First-principles data

DFT-r2SCAN run on Ti5In3 (Cmmm) finished: saturation magnetization = 0.44 T, spin polarization ratio at the Fermi level = 7 %
DFT-r2SCAN run on EuInGe2O7 (C2) finished: saturation magnetization = 0.47 T
DFT-r2SCAN run on CsCl-type VRu finished: saturation magnetization = 0.35 T, spin polarization ratio at the Fermi level = 70 %
DFT-r2SCAN run on Mn5Sb (Cmmm) finished: saturation magnetization = 0.38 T, spin polarization ratio at the Fermi level = -24 %
DFT-r2SCAN run on EuMg(CO3)2 (R-3) finished: saturation magnetization = 0.71 T
DFT-r2SCAN run on La4GeSi3 (Pmm2) finished: saturation magnetization = 0.001 T, spin polarization ratio at the Fermi level = 0.0 %
DFT-r2SCAN run on YNp5P6 (C2/m) finished: saturation magnetization = 0.79 T, spin polarization ratio at the Fermi level = 37 %
DFT-r2SCAN run on Ni7Cu4Zn (P-1) finished: saturation magnetization = 0.28 T, spin polarization ratio at the Fermi level = -59 %
r2SCAN+rVV10 run on Cs2Pa2USe6 (C2/m) finished: saturation magnetization = 0.18 T, spin polarization ratio at the Fermi level = 100 %
r2SCAN+U run on NiInO3 (R3c) finished: saturation magnetization = 0.22 T, spin polarization ratio at the Fermi level = 100 %
DFT-r2SCAN run on MoFeCo6 (P4/mmm) finished: saturation magnetization = 1.29 T, spin polarization ratio at the Fermi level = -58 %
DFT-r2SCAN run on Ni4Rh (I4/m) finished: saturation magnetization = 0.82 T, spin polarization ratio at the Fermi level = -75 %